formula & symmetry & theory & remark & top optical phonon [cm⁻¹] \\
\hline
ReLaSrN$_{4}$ & P2$_{1}$/m & r²SCAN & has imaginary modes; without LO-TO splitting & 959 \\
C$_{10}$H$_{12}$S$_{4}$ & P$\bar{1}$ & r2SCAN+rVV10 & without LO-TO splitting & 3134 \\